crystal & symmetry & system & functional & remark & result \\
\hline
rhombohedral Al2 As5 B1 Ga2 & R3m & substitutional Sn impurity at the Al site (site 2 of 2), substituted fraction x = 1/8 & HSE06 hybrid DFT & - & calculated maximum gap around the Fermi energy 0.831 eV; calculated E$_{gap}$ (HOMO-LUMO) 0.000 eV \\
rhombohedral Al10 Ba7 & R$\bar{3}$m & substitutional Zn impurity at the Al site (site 2 of 3), substituted fraction x = 1/20 & r2SCAN meta-GGA & - & ΔE$_{sub}$ 0.20 eV \\
Cu3Au-type CrPt$_{3}$ & - & substitutional Rh impurity at the Cr site, substituted fraction x = 1/8 & r2SCAN meta-GGA & doubtful & a-axis length 3.899 Å; average of the 12 shortest interatomic distances from the doping site 2.766 Å; atomic volume change ΔΩ/Ω$_{0}$ 0.368 % \\
rhombohedral ordered ZnTe$_{0.75}$Se$_{0.25}$ & R$\bar{3}$m & - & rVV10 & - & atomic volume 27.7 Å^3/atom \\
monoclinic S2 Sb1 Sn1 Y4 & P2/m & - & r2SCAN meta-GGA & - & DOS near E$_{F}$ (about ±0.4 eV) 0.303 states/eV per atom; modulus of rigidity (Hill average) 43.46 GPa; E$_{VRH}$ 108.2 GPa; Voigt-Reuss-Hill Poisson ratio ν$_{VRH}$ 0.244; longitudinal sound velocity v$_{l}$ (polycrystalline) 4.899 km s⁻¹; speed of sound (shear waves, polycrystal) 2.849 km s⁻¹ \\
tetragonal Mn4 Mo1 V5 & P4/mmm & (1 0 1)-oriented surface, slab thickness = 11.3 Å & AM05 & doubtful: it includes the strain energy of another functional's geometry & surface energy γ 3.78 J m⁻² \\
Ge3Si2C & P3m1 & Al substituting for Si (site 1 of 2), 1 in 18 & HSE06 hybrid DFT & doubtful: it includes the strain energy of another functional's geometry & ΔE$_{sub}$ 0.61 eV \\
tetragonal Cu2 Mg1 Sn1 Te4 & I$\bar{4}$2m & - & TASK & - & calculated maximum gap around the Fermi energy 0.888 eV; calculated E$_{gap}$ (HOMO-LUMO) 0.596 eV \\
FeIr3 & P4/mmm & Mo substituting for Ir (site 1 of 2), 1 in 24 & DFT (PBEsol) & - & a-axis length 3.765 Å; unit-cell edge length c 3.773 Å; average of the 12 shortest interatomic distances from the doping site 2.661 Å; atomic volume change ΔΩ/Ω$_{0}$ 0.050 % \\
tetragonal Cu1 Ti1 Zr1 & I4mm & - & r²SCAN+SOC & doubtful: it includes the strain energy of another functional's geometry & ΔH$_{f}$ -0.12 eV per atom \\
hexagonal Ge3 Nb3 Ti2 & P6$_{3}$/mcm & - & r2SCAN meta-GGA & - & a-axis length 7.621 Å; unit-cell edge length c 5.175 Å \\
monoclinic Ge1 Si5 & P2$_{1}$/m & (0 1 0)-oriented surface, hydrogen-terminated film, 7.7 Å thick & r2SCAN meta-GGA & - & excess energy per unit surface area vs. the bulk and free H$_{2}$ molecules 0.167 J m⁻² \\
monoclinic Co1 Mn1 Ni2 Pd2 Pt6 & Pm & - & r2SCAN meta-GGA & - & DOS near E$_{F}$ (about ±0.4 eV) 0.808 states/eV per atom; DOS spin polarization near E$_{F}$ -31.73 %; maximum spin magnetic moment on a single atom 4.084 Bohr magnetons \\
CsGdMnSe3 & Cmcm & neutral Cs vacancy, 36-atom cell & DFT (PBEsol) & not the ground state & average nearest-neighbor outward relaxation at the defect site -0.008 Å; displacement d$_{max}$ of the most displaced host atom 0.185 Å \\
orthorhombic ordered Ga$_{0.75}$Al$_{0.25}$P$_{0.75}$As$_{0.25}$ & Pmm2 & (1 0 0)-oriented surface, slab thickness = 9.7 Å & DFT (PBEsol) & - & ionization potential 5.27 eV \\
orthorhombic Br2 F1 Y1 & Immm & two-dimensional structure, layer count 2 & vdW-DF2 & - & electron affinity 4.08 eV \\
trigonal Fe1 Ta1 Te2 & P3m1 & two-dimensional structure, 1 layer thick & r²SCAN+rVV10 & - & cleavage energy 0.34 J m⁻² \\
hexagonal C1 Hf2 Tl1 & P6$_{3}$/mmc & (10$\bar{1}$0)-oriented surface, slab thickness = 14.3 Å & r²SCAN+SOC & - & E$_{vac}$ − E$_{F}$ 3.73 eV \\
β-W & - & - & HLE17 & - & DOS near E$_{F}$ (about ±0.4 eV) 0.504 states/eV per atom \\
tetragonal Nb2 Pd9 Y1 & P4/mmm & neutral Pd vacancy (site 2 of 4), 24-atom supercell & HISS & - & DOS near E$_{F}$ (about ±0.4 eV) 0.433 states/eV per atom \\
PtNi3Cu2Al4 & P3m1 & - & PET-OMat-S (machine-learned potential) & - & modulus of rigidity (Hill average) 44.70 GPa; E$_{VRH}$ 121.0 GPa; C11 200.3 GPa; C12 123.3 GPa; C13 83.96 GPa; C33 262.9 GPa \\
EuGa2Al2 & I4/mmm & neutral Ga-on-Al antisite, 25-atom cell & DFT (PBEsol) & - & DOS near E$_{F}$ (about ±0.4 eV) 0.839 states/eV per atom; DOS spin polarization near E$_{F}$ 60.83 %; total spin moment m$_{s}$ of the cell 34.72 Bohr magnetons; maximum spin magnetic moment on a single atom 6.797 Bohr magnetons \\
Al1 C1 Cr1 Ta1 & - & (10$\bar{1}$0)-cut slab, film thickness ~8 Å, plane indexed on the ordered lattice, Zr replacing the outermost Al atoms & HISS & - & DOS near E$_{F}$ (about ±0.2 eV) 0.320 states/eV per atom; DOS spin polarization near E$_{F}$ 2.21 %; maximum spin magnetic moment on a single atom 3.009 Bohr magnetons \\
EuI2 & P21/c & (010) surface, 8.1 Å film & HSE06 hybrid DFT & - & electron affinity 1.70 eV \\
TiRu5Al4 & P4/mmm & - & r²SCAN+SOC & - & DOS near E$_{F}$ (about ±0.4 eV) 0.635 states/eV per atom \\
orthorhombic Bi2 Cs2 Pd1 & Cmcm & (0 1 0)-oriented surface, slab thickness = 7.6 Å & DFT (PBEsol) & - & electron affinity 2.07 eV \\
tetragonal B1 Co2 Ru1 Zr1 & P4/mmm & neutral Co vacancy, 30-atom cell, chemical potentials of the pure elements & r²SCAN+rVV10 & - & E$_{f}$ 0.78 eV \\
triclinic Bi2 F12 Mg1 & P$\bar{1}$ & two-dimensional structure, layer count 2 & rVV10 & - & cleavage energy 0.31 J m⁻² \\
rhombohedral O1 Se7 Zr5 & R3m & - & MVS & - & DOS near E$_{F}$ (about ±0.4 eV) 0.313 states/eV per atom \\
tetragonal Br4 Cs2 I2 Tc1 & I4/mmm & - & rev-vdW-DF2 & - & calculated E$_{g}$ 0.00 eV \\
tetragonal Ba1 O1 Sn1 Sr2 & P4/mmm & - & r2SCAN meta-GGA & - & atomic volume 29.2 Å^3/atom \\
monoclinic Ag5 Cu1 & Cm & (0 1 0)-oriented surface, slab thickness = 4.2 Å & DFT (PBEsol) & doubtful & DOS near E$_{F}$ (about ±0.2 eV) 0.238 states/eV per atom \\